DFT results

Q: What does r²SCAN+U give for Cu2AgNaO4 (P-1) (remark: without scattering by spins)?
A: The κ_L along a at 300 K (BTE, r2SCAN+U) is 16.14 W m-1 K-1, the κ_lat,b (300 K, BTE, r²SCAN+U) is 7.76 W m-1 K-1, the κ_ph ∥ c (300 K, BTE, r2SCAN with Hubbard U) is 13.09 W m-1 K-1, the maximum directional κ_L at 300 K from the r2SCAN+U phonon Boltzmann transport equation is 19.82 W m-1 K-1 and the orientation-averaged κ_ph at 300 K with all elements monoisotopic (Boltzmann transport, r2SCAN with a Hubbard U correction) is 12.32 W m-1 K-1.

Q: What does DFT-r2SCAN give for In2Y5O2 (Imma)?
A: The mean atomic volume is 24 A^3/atom.

Task: estimate the DFT-r2SCAN result for BiNb7 (Im-3m).
Answer: B_0 173 GPa

Q: What does DFT-r2SCAN give for Cr3C2N (P-62m)?
A: The G is 288 GPa and the modulus of elasticity is 687 GPa.

Task: estimate the r²SCAN+rVV10 result for ordered WSe1.5S0.5(0001) surface (R3m).
Answer: surface energy σ 0.2 J/m²

Task: estimate the DFT-HSE06 result for Be2Al2CSe3 (P-4m2).
Answer: calculated VBM–CBM gap 1.6 eV

Task: estimate the DFT-PBEsol result for TaHfCAs (P-6m2).
Answer: mean atomic volume 15 A^3/atom

Q: What does r²SCAN+U give for CsNiO2 (C2/m)?
A: The B_0 is 35 GPa.

Task: estimate the DFT-r2SCAN result for AgCu2TaTeSe3 (Cm).
Answer: ρ 6.27 g/cm^3, decomposition energy (negative if stable) 6 meV/atom and cohesive energy per atom 4.07 eV/atom

Q: What does DFT-r2SCAN give for CoFe6Ti (I4/mmm)?
A: The enthalpy of formation is -0.1 eV/atom.

Q: What does DFT-r2SCAN give for the (10-3) surface of Pt4IrSe4 (P21/c)?
A: The surface energy σ is 0.6 J/m².

Q: What does r²SCAN+rVV10 give for Cs2(NO3)(N3) (P21)?
A: The ρ is 3.66 g/cm^3, the decomposition energy (negative if stable) is 42 meV/atom and the cohesive energy per atom is 4.00 eV/atom.

Q: What does HSE06+D3 give for InGaTe2 (R3m)?
A: The enthalpy of formation is -0.4 eV/atom.

Q: What does DFT-r2SCAN give for SnDy14CaS24 (R3)?
A: The enthalpy of formation is -2.2 eV/atom.

Task: estimate the DFT-r2SCAN result for Mn2YH6 (F-43m).
Answer: net spin moment 0.0 μB per atom

Task: estimate the DFT-r2SCAN result for MoNb4Ti2Hf (C2/m).
Answer: calculated VBM–CBM gap 0.0 eV

Task: estimate the DFT-r2SCAN result for Ti4AlSiN2 (Amm2) (remark: the magnetic order is undecided).
Answer: highest magnetic moment on any atom 0.17 Bohr magnetons, μ_0M 0.00 T, modulus of the electron spin polarization P(E_F) 0.00 % and E(lowest non-FM order) − E(FM) -1 meV per magnetic atom

Task: estimate the anisotropic Eliashberg theory in r²SCAN result for ZrSc3N3 (Cm) (spin-orbit: if heavy).
Answer: anisotropic Eliashberg Tc with the r2SCAN functional (incl. SOC correction, if any) 0.1 K

Task: estimate the DFT-r2SCAN result for Fe4TmSi2 (Pnnm).
Answer: enthalpy of formation -0.4 eV/atom

Q: What does r²SCAN, averaged at 300 K, over all directions give for TiPbBa2O6 (P4mm)?
A: The average hole effective mass is 1.57 mₑ.

Q: What does DFT-r2SCAN give for ZnGe2Se (R3m)?
A: The net spin moment is 0.0 μB per atom.

Task: estimate the r²SCAN+rVV10 result for KYCd2Te4 (P-3m1).
Answer: net spin moment 0.0 μB per atom

Q: What does DFT-r2SCAN give for CuSi2 (Fm-3m)?
A: The enthalpy of formation is 0.3 eV/atom.

Q: What does DFT-r2SCAN give for Bi2Ir3SeS (R3m)?
A: The G is 41 GPa and the modulus of elasticity is 107 GPa.